compound & symmetry & system & method & remark & result \\
\hline
amorphous In-Ga oxide (In:Ga = 1:1) & - & O atom (of those within 4 Å) whose 1s level changes most at an O vacancy (charge +2) & HSE06 ΔSCF on r2SCAN geometries & not checked against measurements; a learned potential made the glass; without the cell's charged background, about 0.2 eV higher per unit of positive charge; some sites aren't minima in HSE06; some sites include a lasting rearrangement of the glass & O 1s BE shift vs. the defect-free film's O mean (average of 38 sites) 0.34 eV; O 1s core-level binding energy shift relative to the O average in the defect-free film (minimum over 38 sites) -0.86 eV; highest of 38 site-resolved oxygen 1s binding-energy shifts, with the oxygen mean in the defect-free film taken as zero 1.28 eV; average O 1s BE shift for the 10 sites with 2 In and 1 Ga nearest neighbors (vs. the O mean in the defect-free film) 0.22 eV; average O 1s BE shift for the 3 sites with 2 In and 2 Ga nearest neighbors (vs. the O mean in the defect-free film) 0.98 eV; average O 1s binding energy shift of the 3 O atoms coordinated by 3 In, with respect to the O average in the defect-free film -0.13 eV \\
wurtzite beryllium oxide & - & (V_O–V_O) defect complex, charge -2, atom: O with 3 Be at 1.55 Å, 2.9 Å from the defect & HSE06 ΔSCF on r2SCAN geometries & such values missed their lab check & O 1s binding energy shift with respect to the pristine bulk -2.60 eV \\
amorphous In-Ga-Zn oxide (In:Ga:Zn = 1:1:2) & - & O atom (neighbours Ga at 1.93 Å (which has 4 O), Zn at 1.99 Å (3 O), Zn at 2.01 Å (4 O), Zn at 2.03 Å (4 O); 2.59 Å from the defect) at an O vacancy holding one H (charge -1; as H on metal; the missing O was bonded to 2 In and 2 Zn; nearest metals Zn at 1.9 Å, In at 2.1 Å, Zn at 2.7 Å, In at 3.0 Å and Ga at 3.2 Å) & LAK ΔSCF on r2SCAN geometries & not checked against measurements; a learned potential made the glass; metals trap two of the electrons, and in HSE06 such forms are almost never as stable as charge +1; without the cell's charged background, about 0.2 eV higher per unit of positive charge & XPS chemical shift ΔEb of the O 1s level relative to its mean in the defect-free film 0.90 eV \\
amorphous Al2O3 on amorphous InGaZn4O7 & - & O atom (bonded to 1 H at 0.98 Å and 2 Al at 1.82 to 1.91 Å; bonded to the added H; 1.8 Å into the amorphous Al2O3 from the interface) at an O vacancy with added 2 H (charge +4; 1.6 Å into the amorphous Al2O3 from the interface) in a stack & PBEsol ΔSCF on HSE06 geometries & atoms' shifts narrowly missed their lab check; one small model of the interface; includes a wider rearrangement of the stack; atoms move off their sites; the passivant doesn't stay bonded at the defect & O 1s core-electron binding energy shift (ΔCEBE), zeroed at the interior average of the amorphous Al2O3 film without the defect 2.92 eV; O 1s initial-state shift with respect to the average binding energy in the interior of the amorphous Al2O3 without the defect 2.71 eV; core-hole screening part of the oxygen 1s XPS peak shift from the mean position inside the defect-free amorphous Al2O3 layer 0.21 eV \\
HfO2-on-SiO2 dielectric stack on the (001) surface of silicon & - & added O atom (bonded to 2 Si at 1.62 Å with an angle of 124°; 1.1 Å into the amorphous SiO2 from the Si/SiO2 interface at the channel's upper face) at interstitial O (charge 0; 1.1 Å into the amorphous SiO2 from the Si/SiO2 interface at the channel's upper face) in a stack & r2SCAN ΔSCF on HSE06 geometries & atoms' shifts narrowly missed their lab check; one small model of the interface; atoms move off their sites & O 1s XPS chemical shift from the mean line inside the amorphous SiO2 on the top face of the channel in the defect-free stack -0.51 eV \\
amorphous indium gallium oxide with an atomic In:Ga ratio of 2:1 & - & O atom (of a hydroxyl; neighbours Ga at 2.00 Å (which has 5 O), In at 2.30 Å (6 O), In at 2.50 Å (5 O); H at 0.970 Å; 0.97 Å from the defect) at interstitial H (charge -1; as a hydroxyl; nearest metals Ga at 2.4 Å, In at 2.7 Å, In at 2.8 Å, Ga at 2.8 Å and In at 3.0 Å) & HSE06 ΔSCF on r2SCAN geometries & a learned potential made the glass; it may ionize in a larger cell; metals trap two of the electrons, and in HSE06 such forms are almost never as stable as charge +1; without the cell's charged background, about 0.2 eV higher per unit of positive charge & XPS chemical shift ΔEb of the O 1s level relative to its mean in the defect-free film 1.41 eV \\
hydroxylated (-111) face of monoclinic-phase HfO2 bearing 2.3 terminal and 2.3 bridging OH groups per square nanometer & - & O atom (in Br2HHfO; bonded to H and Hf, and to Hf of the surface) of the adsorbed product of the step O-HfBr3* + H2O → O-HfBr2(OH)* + HBr (earlier: HfBr4 binds at O-H and loses Br as HBr), coverage 0.76 per nm² & HSE06 ΔSCF on r2SCAN+rVV10 geometries & not checked against measurements; the product may have lower forms & EB(O 1s) − EB(O 1s of O bonded to 2 H in gas-phase H2O) -3.14 eV \\
OH-terminated α-cristobalite SiO2(101) bearing 4.9 single Si–OH groups per square nanometer & - & O atom (in CrHO3; bonded to Cr; one of 2 alike) of the adsorbed product of the step O-CrO2Cl* + H2O → O-CrO2(OH)* + HCl (earlier: CrO2Cl2 binds at O-H and loses Cl as HCl), coverage 0.61 per nm² & PBEsol ΔSCF on r2SCAN+rVV10 geometries & not checked against measurements; the product may have lower forms; less sure, as electrons probably drifted into a level that the hole pulls down & O 1s binding energy shift relative to O bonded to Cr in gas-phase CrO2Cl2 -1.57 eV \\
SiO2 on Si(001) (model 3) & - & O atom (bonded to 2 Si at 1.59 to 1.70 Å with an angle of 151°; 3.8 Å from the defect's centre; 0.2 Å into the Si from the interface) at a Si vacancy (charge +1; spin moment 1 μB; 3.4 Å into the Si from the interface) in a stack & HSE06 ΔSCF & atoms' shifts narrowly missed their lab check; one small model of the interface; the mean of any spin-split line; atoms move off their sites; the defect has rebonded away from its first site & change in the same atom's O 1s binding energy on introducing the defect 1.23 eV \\
zircon (ZrSiO4) & - & (N_O–P_Si) defect complex, charge 0, atom: O with 1 P at 1.57 Å and 2 Zr at 2.21 to 2.31 Å, 1.6 Å from the defect & r2SCAN ΔSCF & such values missed their lab check & O 1s binding energy shift with respect to the pristine bulk 0.63 eV; initial-state component of the oxygen 1s XPS chemical shift, referenced to the defect-free host 0.62 eV; final-state term of the O 1s CLS (referenced to the defect-free bulk) 0.01 eV \\
hydroxylated wurtzite ZnO(0001), with 5.6 bridging OH per nm² & - & O atom (bonded to H and C, and to Zn of the surface; donating an H bond to O) of intact adsorbed iPrOH, coverage 0.92 per nm² & PBEsol ΔSCF on r2SCAN+rVV10 geometries & not checked against measurements; the slab has an unscreened polarization field; at best metastable, as a reacted form is lower; a bond of the surface opens & oxygen 1s core-level binding-energy shift relative to O bonded to H and C in gaseous iPrOH -3.21 eV \\
hexagonal lanthana & #164 & substitutional vanadium impurity at the La site, charge +2, atom: O with 1 V at 1.72 Å and 3 La at 2.68 to 2.95 Å, 1.7 Å from the defect & r2SCAN ΔSCF & such values missed their lab check & O 1s BE shift referenced to the same crystallographic site in the pristine host 1.72 eV; O 1s core-level binding energy shift relative to the average over O sites in the perfect crystal 1.86 eV; initial-state component of the oxygen 1s XPS chemical shift, referenced to the same crystallographic site in the defect-free host 1.91 eV; final-state term of the O 1s CLS (referenced to the equivalent site in the defect-free bulk) -0.19 eV \\
a-InGaZnO (In:Ga:Zn = 2:3:1) & - & O atom (of a hydroxyl; neighbours Ga at 1.88 Å (which has 4 O), Ga at 1.95 Å (5 O); H at 1.011 Å; 1.01 Å from the defect) at interstitial H (charge +1; as a hydroxyl; nearest metals Ga at 2.3 Å, Ga at 2.5 Å, Ga at 2.5 Å, Ga at 2.9 Å and Zn at 3.0 Å) & HSE06 ΔSCF on r2SCAN geometries & a learned potential made the glass; includes a lasting rearrangement of the glass; without the cell's charged background, about 0.2 eV higher per unit of positive charge & XPS chemical shift ΔEb of the O 1s level relative to its mean in the defect-free film 1.14 eV \\
4H-SiC(0001) surface with one OH bonded to each topmost Si atom & - & O atom (bonded to C and Al; accepting 2 H bonds from O) of intact adsorbed AlMe2(OiPr), coverage 1.02 per nm² & HSE06 ΔSCF on r2SCAN+rVV10 geometries & not checked against measurements; an idealized termination & O 1s XPS chemical shift vs. the O atom bonded to C and Al in gas-phase dimethylaluminium isopropoxide (DMAI) -0.64 eV \\
adsorbate-free β-Ga2O3(010) & - & O atom (bonded to H and C, and to Ga of the surface; donating an H bond to O) of intact adsorbed MeOH, coverage 0.73 per nm² & PBEsol ΔSCF on r2SCAN+rVV10 geometries & not checked against measurements; the surface is metastable, as it has a lower form & O 1s core-electron binding energy shift (ΔCEBE) relative to O bonded to H and C in an isolated methanol molecule -0.16 eV \\
zircon-type hafnium silicate & - & (P_Si–V_Hf) defect complex, charge -3, atom: O with 1 P at 1.50 Å and 1 Hf at 2.09 Å, 1.5 Å from the defect & r2SCAN ΔSCF & such values missed their lab check & O 1s binding energy shift with respect to the pristine bulk -0.57 eV; initial-state component of the oxygen 1s XPS chemical shift, referenced to the defect-free host -0.87 eV; final-state term of the O 1s CLS (referenced to the defect-free bulk) 0.30 eV \\